Simulation summary

Formula	System	Method	Remark	A_iso(¹⁷O) [MHz]	Smallest-magnitude principal value of the ¹⁷O hyperfine tensor [MHz]	¹⁷O hyperfine coupling Ayy (intermediate-magnitude principal value) [MHz]	¹⁷O hyperfine coupling Azz (largest-magnitude principal value) [MHz]
a-InGaZnO (In:Ga:Zn = 2:3:1)	O atom (neighbours Ga at 1.90 Å (which has 5 O), Ga at 1.94 Å (5 O), Ga at 1.98 Å (5 O), Zn at 2.15 Å (5 O); 2.46 Å from the defect) at interstitial H (charge 0; as H on metal; nearest metals Zn at 1.8 Å, Ga at 2.6 Å, Ga at 2.7 Å, Ga at 2.9 Å and Zn at 3.1 Å)	LAK on r²SCAN geometries	a learned potential made the glass; this form is never the stable one in HSE06	-40.9	-27.0	-27.2	-68.4
amorphous In-Ga-Zn oxide (In:Ga:Zn = 1:3:2)	O atom (neighbours Ga at 1.82 Å (which has 3 O), Ga at 1.88 Å (5 O), Zn at 2.22 Å (5 O); 3.01 Å from the defect) at an O vacancy (charge +1; the missing O was bonded to 1 In and 2 Ga; nearest metals Ga at 1.8 Å, Ga at 1.9 Å, In at 2.7 Å, Zn at 3.4 Å and In at 3.5 Å)	DFT-r2SCAN	not checked against measurements; a learned potential made the glass; this form is never the stable one in HSE06	-57.7	-45.3	-45.7	-82.0
amorphous Ga-Zn-O with Ga:Zn = 1:2	O atom (neighbours Ga at 1.79 Å (which has 3 O), Zn at 1.94 Å (4 O), Zn at 1.97 Å (4 O); 2.81 Å from the defect) at an O vacancy (charge +1; the missing O was bonded to 1 Ga and 3 Zn; nearest metals Ga at 1.6 Å, Zn at 2.0 Å, Zn at 2.2 Å, Zn at 2.3 Å and Zn at 3.2 Å)	HSE06 on r²SCAN geometries	not checked against measurements; a learned potential made the glass; this form is never the stable one in HSE06	-33.7	-18.2	-18.9	-64.1
amorphous Ga-Zn-O with Ga:Zn = 1:5	O atom (neighbours Zn at 1.94 Å (which has 3 O), Zn at 1.96 Å (4 O), Zn at 1.97 Å (4 O), Zn at 2.06 Å (4 O); 3.21 Å from the defect) at an O vacancy (charge +1; the missing O was bonded to 4 Zn; nearest metals Zn at 1.8 Å, Zn at 2.0 Å, Zn at 2.2 Å, Zn at 2.7 Å and Zn at 3.6 Å)	DFT-r2SCAN	not checked against measurements; a learned potential made the glass; this form is never the stable one in HSE06	-36.1	-27.1	-27.3	-54.0
amorphous In-Ga-Zn oxide (In:Ga:Zn = 2:1:1)	O atom (neighbours Ga at 1.85 Å (which has 3 O), Ga at 1.87 Å (4 O), In at 2.45 Å (5 O); 2.32 Å from the defect) at an O vacancy holding one H (charge 0; as H on metal; the missing O was bonded to 3 In and 1 Ga; nearest metals In at 1.8 Å, In at 2.4 Å, Ga at 2.5 Å, In at 3.5 Å and In at 3.6 Å)	DFT-r2SCAN	not checked against measurements; a learned potential made the glass; this form is never the stable one in HSE06	-32.8	-17.5	-17.6	-63.2
amorphous Ga-Zn-O with Ga:Zn = 2:1	O atom (neighbours Ga at 1.91 Å (which has 4 O), Ga at 1.94 Å (4 O), Ga at 1.96 Å (4 O); 2.22 Å from the defect) at an O vacancy (charge +1; the missing O was bonded to 3 Ga; nearest metals Ga at 1.6 Å, Ga at 1.8 Å, Ga at 1.9 Å, Ga at 3.3 Å and Zn at 3.5 Å)	HSE06 on r²SCAN geometries	not checked against measurements; a learned potential made the glass; it may ionize in a larger cell; this form is never the stable one in HSE06	-129	-119	-119	-149
a-InGaZnO₄ obtained at a quenching rate of 3 K ps⁻¹	O atom (neighbours Ga at 1.96 Å (which has 5 O), Zn at 2.04 Å (4 O), Zn at 2.10 Å (5 O), In at 2.17 Å (6 O); 2.57 Å from the defect) at interstitial H (charge 0; as H on metal; nearest metals Zn at 1.7 Å, Zn at 1.8 Å, Ga at 2.9 Å, Zn at 3.4 Å and Zn at 3.5 Å)	HSE06 on r²SCAN geometries	a learned potential made the glass; this form is never the stable one in HSE06	-10.7	-1.0	-1.2	-30.0
a-InGaZnO (In:Ga:Zn = 1:3:6)	O atom (neighbours Ga at 1.85 Å (which has 4 O), Zn at 1.89 Å (3 O), Zn at 1.99 Å (4 O); 3.27 Å from the defect) at an O vacancy (charge +1; the missing O was bonded to 4 Zn; nearest metals Zn at 1.9 Å, Zn at 2.0 Å, Zn at 2.8 Å, Zn at 2.9 Å and Zn at 3.2 Å)	HSE06 on r²SCAN geometries	not checked against measurements; a learned potential made the glass; this form is never the stable one in HSE06	-34.7	-28.7	-29.1	-46.3
a-InGaZnO (In:Ga:Zn = 4:1:1)	O atom (neighbours Ga at 1.85 Å (which has 4 O), Zn at 2.00 Å (5 O), In at 2.24 Å (5 O); 2.35 Å from the defect) at an O vacancy holding one H (charge 0; as H on metal; the missing O was bonded to 3 In and 1 Ga; nearest metals In at 1.8 Å, In at 1.9 Å, In at 2.5 Å, In at 3.3 Å and In at 3.4 Å)	LAK on r²SCAN geometries	not checked against measurements; a learned potential made the glass; it may ionize in a larger cell; this form is never the stable one in HSE06	-62.4	-51.1	-51.3	-85.0
amorphous In-Zn-O with In:Zn = 1:1	O atom (neighbours Zn at 1.92 Å (which has 4 O), In at 2.20 Å (6 O), In at 2.24 Å (6 O), In at 2.24 Å (6 O); 2.43 Å from the defect) at interstitial H (charge 0; as H on metal; nearest metals Zn at 1.8 Å, Zn at 1.8 Å, In at 3.6 Å, In at 3.6 Å and Zn at 3.6 Å)	DFT-r2SCAN	a learned potential made the glass; this form is never the stable one in HSE06	-42.5	-25.0	-25.2	-77.4
amorphous In-Zn-O with In:Zn = 1:2	O atom (neighbours Zn at 1.89 Å (which has 2 O), Zn at 1.99 Å (4 O), Zn at 2.06 Å (4 O), In at 2.11 Å (5 O); 2.77 Å from the defect) at an O vacancy holding one H (charge 0; as H on metal; the missing O was bonded to 1 In and 3 Zn; nearest metals Zn at 2.0 Å, Zn at 2.2 Å, Zn at 2.3 Å, In at 2.4 Å and Zn at 2.7 Å)	LAK on r²SCAN geometries	not checked against measurements; a learned potential made the glass; it may ionize in a larger cell; this form is never the stable one in HSE06	-68.7	-54.5	-55.0	-96.6
a-InGaZnO (In:Ga:Zn = 1:1:4)	O atom (neighbours Zn at 1.91 Å (which has 5 O), Zn at 1.96 Å (4 O), In at 2.06 Å (5 O); 2.45 Å from the defect) at interstitial H (charge 0; as H on metal; nearest metals Zn at 1.7 Å, Zn at 2.0 Å, Zn at 3.0 Å, Zn at 3.2 Å and In at 3.3 Å)	DFT-r2SCAN	a learned potential made the glass; the structure isn't a minimum in HSE06; this form is never the stable one in HSE06	-35.1	-21.7	-21.9	-61.5